Computed values

We ran DFT-r2SCAN on a Zn atom (bonded to 5 O; 2.93 Å from the defect) at an O vacancy (charge 0; the missing O was bonded to 1 In, 1 Ga and 2 Zn; nearest metals Ga at 1.6 Å, In at 1.6 Å, Zn at 2.7 Å, Zn at 2.9 Å and Ga at 3.1 Å) in a-In–Ga–Zn–O with cation ratio In:Ga:Zn = 1:1:2 (remark: such values missed their lab check; a learned potential made the glass) and found that its quadrupole coupling C_Q of ⁶⁷Zn is 16.0 MHz and its field-gradient asymmetry η is 0.67.

We ran r2SCAN+rVV10 on the band of the antisymmetric Hf-O stretch of O bonded to three Hf and Mo (one mode per cell) at the reacting site after the step O-MoO2Cl* + H2O → O-MoO2(OH)* + HCl (earlier: MoO2Cl2 binds at O-H and loses Cl as HCl) on hydroxylated monoclinic HfO2(-111) with terminal and bridging OH densities of 2.3 and 2.3 nm⁻² respectively (supercell cross-section 1.3 nm²) (remark: the product may have lower forms) and found that its mean length of the stretching bonds is 2.219 Å and its Cartesian force constant between the bond's two atoms (along the bond) is 1.4 eV/Å².

We ran binary-encounter-Bethe (BEB) theory on G0W0 levels//ωB97X-D3(BJ) on gaseous CF2BrI (name: bromodifluoroiodomethane) (remark: not checked against measurements) and found that its total electron-impact ionization cross section at 100 eV is 12.3 Å², its total electron-impact ionization cross section at 200 eV is 9.81 Å², its total electron-impact ionization cross section at 500 eV is 5.83 Å² and its total electron-impact ionization cross section at 1000 eV is 3.56 Å².

When the ligand transfer O* + SOF2 → O-SOF* + F*, which hands F to a top Si atom (originally bonded to 4 O) on amorphous SiO2 with 1.4 free OH per nm² (1.45 nm^2 surface supercell) is calculated with r2SCAN+rVV10 (remark: one patch of a glass that a learned potential made; the site is in a strained three-membered ring; the surface is metastable, as it has a lower form), the zero-point correction to the activation barrier (from the adsorbed state) is 0.00 eV, the zero-point correction to the transition-state energy (relative to the separated reactants) is 0.03 eV, the zero-point correction to the adsorption energy before reaction is 0.03 eV and the zero-point correction to the reaction energy (from the separated reactants to the product) is 0.05 eV.

We ran BEEF-vdW on rev-vdW-DF2 geometries on an ordered monolayer of the phosphonic acid C10H6F17O3P (R-PO(OH)2 → RPO3H* + H*, R = 1H,1H,2H,2H-perfluorodecyl, H* on a surface anion) on bare tetragonal SrTiO3(001), SrO-ended (remark: this kind of calculation missed its lab check; at one density or more, protons moved, so the layer isn't quite the equation's product; at one density or more, includes a rearrangement of the surface) and found that its packing density with the lowest energy per molecule (out of 1.65, 2.2 and 3.3) is 2.20 molecules/nm².

We ran RPBE//rev-vdW-DF2 on the reaction Mo((CH3)3CN)2(N(CH3)2)2* → Mo((CH3)3CN)2(CH3NCH2)(N(CH3)2)* + H* on Mo(110) precovered with 14.3 Zn per nm² (1.75 nm² cell) and found that its energy of the transition state relative to the gas-phase reactant is 2.88 eV.

We ran DFT-r2SCAN on GaN:Fe (4.17 cat%), layered hexagonal structure with the layers fixed flat (unstressed, disorder represented by a single Ga46Fe2N48 quasirandom cell) (remark: not checked against measurements) and found that its lattice constant a is 3.306 Å and its lattice constant c is 4.736 Å.

When an individual Os atom on the (0001) surface of Ti is calculated with transition-state theory on RPBE with PBEsol's prefactor (remark: the same calculation in r2SCAN+rVV10 missed its lab check on barriers), the rate per path of hopping in the easiest direction (25 °C) is 4.5e+07 s⁻¹, the rate per path of hopping in the easiest direction (100 °C) is 3.8e+08 s⁻¹, the rate per path of hopping in the easiest direction (250 °C) is 4.4e+09 s⁻¹ and the rate per path of hopping in the easiest direction (400 °C) is 1.7e+10 s⁻¹.

We ran r2SCAN+rVV10//rev-vdW-DF2 on the reaction Ni(dmap)2* → Ni(CH3N(CH3)CHCH(CH3)O)(dmap)* + H* on Ni/Si-terminated NiSi(111) precovered with 3.9 I per nm² (1.54 nm² cell, dmap: 1-dimethylamino-2-propoxide) (remark: the same calculation in rev-vdW-DF2 missed its lab check on clean surfaces' barriers; the barrier may be far too high, as the path may not begin at the reactant's lowest pose; the layer rearranges into a higher form than its reference, and a lower one may exist; the clean surface was searched harder than the layer) and found that its energy of the transition state less that on the clean surface, both relative to the gas is 1.10 eV.

When a C atom (in C2H5Zn; bonded to 2 H, C and Zn) of reacted ZnEt2 (split into C2H5Zn (on F) and C2H5 (on Al)) on AlN(0001), with three F for every four top Al atoms (coverage 1.00 per nm²) is calculated with HSE06 ΔSCF on r2SCAN+rVV10 geometries (remark: its lab check passed, but had no case like this; the slab has an unscreened polarization field; the slab's own field lowers the top's lines by roughly 0.55 eV against the substrate's; other products may be lower), the core-level C 1s binding energy (from the vacuum level of the adsorbate-free surface, calibrated to one measured line) is 288.86 eV.

We ran PBEsol on HSE06 geometries on B on Si's site next to Sc on Si's site in 4H-SiC (P63mc) (4H polytype, charge -1, spin 1/2, on the hexagonal site of Si and the quasi-cubic site of Si, about Cs symmetry, nucleus: Sc with 5 C at 2.09 to 2.81 Å, part of the defect, 2.15 Å from the atom with the most spin) and found that its net spin on the atom (in its Voronoi cell) is 0.106 electrons.

When an O atom (neighbours Ga at 1.89 Å (which has 4 O), Zn at 2.00 Å (2 O), Zn at 2.13 Å (4 O), In at 2.21 Å (5 O); 2.5 Å from the defect) at an O vacancy (charge 0; the missing O was bonded to 2 In and 1 Zn; nearest metals Zn at 1.6 Å, In at 1.9 Å, In at 2.5 Å, Ga at 3.0 Å and Ga at 3.5 Å) in a-InGaZnO4 at a low density of 4.75 g/cm³ (broadened by 1 eV, energy scale aligned to the experimental peak of ZnO) is calculated with LAK with a full core hole on r2SCAN geometries (remark: not checked against measurements; a learned potential made the glass), the peak cross-section of the O K-edge absorption (1st of 3 peaks) is 0.73 Mb, the peak cross-section of the O K-edge absorption (2nd of 3 peaks) is 1.04 Mb and the peak cross-section of the O K-edge absorption (3rd of 3 peaks) is 0.39 Mb.

We ran PBEsol ΔSCF on r2SCAN geometries on a Si dopant on an Al site complexed with an O dopant on an As site in zinc-blende aluminium arsenide (#216) (charge 0, atom: O with 3 Al at 1.89 Å, part of the defect) (remark: such values missed their lab check; one k-point can split like atoms by about 0.3 eV) and found that its core-level O 1s binding-energy shift (relative to O on As's site at charge +1) is -0.61 eV.

We ran r2SCAN+rVV10 on the etch step *GeBr2 + HBr(g) → *GeBr2-Br + H (on 1 O) (HBr splitting its H-Br bond; once the site has reacted with 2 HBr) on clean (110) face of GeO2 in the tetragonal rutile structure (supercell cross-section 1.07 nm²) (remark: sensitive to the slab's thickness) and found that its Ge-Br distance at the transition state (a bond that the reaction forms) is 2.97 Å, its Br-H distance at the transition state (a bond that the reaction breaks) is 1.74 Å and its lower bound on the transition state's imaginary frequency is 275 cm-1.

When an O atom (bonded to 1 In, 1 Ga and 1 Zn; 2.98 Å from the defect) at an O vacancy holding two H (charge +2; as one H on metal and a hydroxyl; the missing O was bonded to 3 In and 1 Zn; nearest metals Zn at 1.9 Å, In at 2.1 Å, In at 2.2 Å, Ga at 3.7 Å and In at 3.8 Å) in a-In–Ga–Zn–O with cation ratio In:Ga:Zn = 2:1:2 is calculated with DFT-r2SCAN (remark: not checked against measurements; a learned potential made the glass; without the cell's charged background, about 0.2 eV higher per unit of positive charge; with the core hole its sign may differ), the initial-state O 1s binding-energy shift (relative to its element's mean in the defect-free film) is -0.27 eV and the initial-state O 1s binding-energy shift (relative to the same atom without the defect) is -0.01 eV.

We ran LAK on r2SCAN geometries on an O atom (bonded to 1 Ga and 3 Zn; 3.79 Å from the defect) at interstitial H (charge -1; as a hydroxyl; nearest metals Zn at 2.3 Å, Zn at 2.4 Å, Zn at 2.6 Å, Zn at 2.7 Å and Ga at 3.0 Å) in amorphous Ga-Zn mixed oxide with a molar Ga-to-Zn ratio of 1:2 (remark: such values missed their lab check; a learned potential made the glass; metals trap two of the electrons, and in HSE06 such forms are almost never as stable as charge +1; includes a lasting rearrangement of the glass) and found that its quadrupole coupling C_Q of ¹⁷O is 1.89 MHz.

When orthorhombic B4Ta3 (#71) is calculated with DFT-HSE06 (remark: not checked against measurements), the product ρλ of resistivity and mean free path (constant mean free path, along a) is 8.91 ×10⁻¹⁶ Ω m², the product ρλ of resistivity and mean free path (constant mean free path, along b) is 11.3 ×10⁻¹⁶ Ω m², the product ρλ of resistivity and mean free path (constant mean free path, along c) is 13.0 ×10⁻¹⁶ Ω m² and the product ρλ of resistivity and mean free path (constant mean free path, averaged over directions) is 10.8 ×10⁻¹⁶ Ω m².

When the gas-phase dissociative electron attachment e⁻ + La(SiMe3)Cl2 → LaCl2 + SiMe3⁻ is calculated with r2SCAN-D4//ωB97X-D3(BJ) (remark: not checked against measurements), the thermochemical threshold energy at 0 K is 1.45 eV.

When HMe-amd adsorbed on Al/Cu-terminated θ-CuAl2(101) (HMe-amd: N,N'-dimethylacetamidine) is calculated with optB88-vdW//rev-vdW-DF2 (remark: the same calculation in rev-vdW-DF2 missed its lab check on binding energies), the harmonic free energy of adsorption at 10 Pa (200 °C) is -0.16 eV, the harmonic free energy of adsorption at 10 Pa (300 °C) is 0.12 eV and the harmonic free energy of adsorption at 10 Pa (400 °C) is 0.39 eV.

We ran TASK on N on O's site near the interface of amorphous SiO2 on amorphous InGaZnO4 (3.0 Å into the amorphous InGaZnO4 from interface 1, at a site bonded to 1 Ga + 1 In + 2 Zn) (remark: one site in one model; a metastable level in HSE06; includes a wider rearrangement of the stack; not converged with the cell's size; an unsure charge correction; its depth differs with its charge; the same calculation in HSE06 missed its lab check) and found that its transition level above valence band of amorphous InGaZnO4 (+3/+2) is 1.43 eV.

We ran ωB97X-D3(BJ) on the transition state of the gas-phase ligand exchange WH2Cp2 + Al(C2H5)3 → WH(C2H5)Cp2 + AlH(C2H5)2 (on the singlet potential energy surface) and found that its W-H distance (breaking bond) is 2.52 Å, its W-H Mayer bond order (breaking bond) is 0.24, its Al-C distance (breaking bond) is 2.08 Å, its Al-C Mayer bond order (breaking bond) is 0.74, its W-C distance (forming bond) is 2.99 Å and its W-C Mayer bond order (forming bond) is 0.32.

We ran DFT-PBEsol on strontium-doped Hf0.75Zr0.25O2 in the polar Pca2_1 phase, Sr on 3.12% of cation sites with compensating V_O on 1.56% of O sites (0 GPa, one Hf23Zr8SrO63 quasirandom supercell, spatially uniform +P to −P switching, cross-plane oxygen motion through Pbcm) (remark: not checked against measurements) and found that its switching barrier is 154.8 meV per formula unit, its energy of the reversed state relative to the start, with the dopants left in place is -1.1 meV per formula unit and its spontaneous polarization (half the charge switched along c) is 65.3 μC/cm².

When polar orthorhombic (Pca21) Hf0.5Zr0.5O2 with Sc on 6.25% of the cation sites and Cl on 3.12% of the anion sites (stress-free, one quasi-random Hf15Zr15Sc2O62Cl2 cell, uniform polarization reversal with oxygen crossing the cation planes, through Pbcm) is calculated with DFT-PBEsol (remark: the same calculation in r2SCAN+rVV10 missed its lab check; real films switch at far lower fields), the intrinsic coercive field from the path's steepest slope (forward) is 14.5 MV/cm and the intrinsic coercive field from the path's steepest slope (backward) is 14.0 MV/cm.

We ran B3LYP-D4/C-PCM on the intermediate in the aqueous cleavage of the Si-C bond of Si(OH)3-CH2F (a cluster model of a low-k film, as made or after a plasma) by F⁻ (3 further explicit waters, etchant at 1 mol/L, associative path; at this point: adduct) and found that its Si-C distance (bond to the leaving group) is 1.908 Å, its Si-F distance (new bond) is 1.782 Å and its angle between the new bond and the bond to the leaving group is 85 degrees.